Calculated properties

| Compound | Space group | Case | Method | Result |
|---|---|---|---|---|
| lanthanum bismuth oxide (La2BiO2) | Ibam | (213) surface plane | r2SCAN meta-GGA | valence band maximum below the vacuum level 3.11 eV |
| potassium yttrium magnesium selenide (KYMg4Se6) | P-3m1 | - | HSE06 hybrid DFT | computed minimum direct energy gap 3.22 eV |
| YMnAsO6 | P312 | - | r²SCAN, Reuss's bound at 300 K | r2SCAN-calculated K_Reuss at room temperature 171.5 GPa |
| barium manganese fluoride (BaMnF6) | R-3m | - | HSE06 hybrid DFT | computed VBM–CBM gap 5.48 eV |
| (BF3)(SOClF)(CF4)2 | P1 | (110) surface | r²SCAN+D4 | surface energy σ 0.07 J m⁻² |
| As4 O12 Si3 | P1 | - | r²SCAN+rVV10 | total magnetic moment per atom 0.00 μB per atom |
| N1 O2 Ti2 | Pmmn | - | r2SCAN meta-GGA | enthalpy of formation -2.71 eV per atom |
| copper gallium vanadium oxide (Cu3Ga2VO6) | P63/mcm | - | r²SCAN+U | incompressibility 169 GPa |
| MnOsAl4 intermetallic | P4/mmm | - | r²SCAN, with independent particles | imaginary part of the film's refractive index at 193 nm 2.86; film refractive index at 193 nm 1.94; layer thickness d (OD = 3, λ = 193 nm) 37 nm |
| barium strontium lead telluride (BaSr2PbTe4) | Pmm2 | - | r²SCAN+rVV10 | mean atomic volume 38.0 A^3/atom |
| copper mercury aluminum telluride (CuHg2AlTe4) | Pmn21 | - | AMSET without the carriers' screening of phonons (r²SCAN's bands fitted to HSE06's, with spin-orbit coupling) | μ_p at 600 K from AMSET 23 cm²/Vs; peak thermoelectric power factor (PF) for holes calculated with AMSET at 600 K 11.8 μW/(cm K²); AMSET thermopower at 600 K for 10¹⁹ cm⁻³ hole doping 349 μV/K; ZT_max (p-type, T = 600 K, κ_ph assumed) 0.44; AMSET-calculated p-type mobility at 600 K along the axis with the second-highest mobility 21 cm²/Vs; Fröhlich scattering rate for holes in the pristine material at 600 K 126.5 per ps |
| protactinium niobium oxide (PaNbO5) | Pnma | spin-unpolarized | r2SCAN meta-GGA | enthalpy of formation -3.38 eV per atom |
| cesium yttrium bismuth telluride (Cs2YBiTe) | Pbcm | - | r2SCAN meta-GGA | enthalpy of formation -1.09 eV per atom |
| Na3TlF6 | R3 | - | HSE06 hybrid DFT | computed minimum direct energy gap 5.50 eV |
| MgPd2Sn intermetallic | Fm-3m | (111) surface plane | r2SCAN meta-GGA | vacuum work function 3.61 eV |
| As1 Sc2 Te1 | P63/mmc | - | r2SCAN meta-GGA | 300 K resistivity of 8-nm-wide square nanowires calculated with the r²SCAN functional 29.7 uOhm cm |